Simulation summary

formula	space group	method	remark	energy of formation [eV/atom]
In2SnF4 (indium tin fluoride)	I4/mmm	MS0	doubtful: it includes the strain energy of another functional's geometry	-1.81
SnCl3 (tin chloride)	R-3	RPA@r2SCAN	-	-1.00
TiRh2In intermetallic	P4/mmm	r2SCAN	-	-0.74
IrSiGe	Pmn2_1	r2SCAN	-	-0.33
delafossite CoPdO2	R-3m	HSE06	-	-1.09
Ti2TaGe (titanium tantalum germanide)	Fm-3m	MS-B86bl	-	-0.28
Cd2Si2BiAs3	C2	PET-MAD-S 1.6 (machine-learned potential)	-	-0.07
AgSb2 (silver antimonide)	P-3m1	HSE06	-	0.12
NbMo4Pt2Rh	P-4m2	MACE-MPA-0 (machine-learned potential)	-	-0.21
Mg4Mn4Sn2SiGe	Imm2	SCAN	doubtful: it includes the strain energy of another functional's geometry	-0.17
Ba2GeSe4	P2_1/m	r2SCAN	-	-1.60
CsNa2Sc3Se6 (cesium sodium scandium selenide)	Cm	PBEsol	-	-1.53
Nb8CuAg3	I4mm	PET-OMAD-S (machine-learned potential)	-	0.11
La4Se3S	Pm-3m	PBEsol	-	-2.07
KNbS3 (potassium niobium sulfide)	R-3	LDA	doubtful: it includes the strain energy of another functional's geometry	-1.16
CoNiAl2 intermetallic	Cm	PBEsol	-	-0.52
Rb2Ag2TiSe4 (rubidium silver titanium selenide)	C222	r2SCAN+rVV10	-	-1.07
VTiSi (vanadium titanium silicide)	I4/mmm	r2SCAN	-	-0.42
LuZrSbO6	P312	r2SCAN	-	-2.89
TaNi3 intermetallic	Pmmn	LDA	doubtful: it includes the strain energy of another functional's geometry	-0.39
HfH2SeS	C2/m	HSE06+D3(BJ)	-	-0.98
HfYB4	Pmmm	HSE06	-	-0.84
ScTaO4 (scandium tantalum oxide)	Pnc2	r2SCAN	-	-3.47
Sn2Au4SbBi	I4/mmm	rMS-RPBEl	doubtful: it includes the strain energy of another functional's geometry	-0.11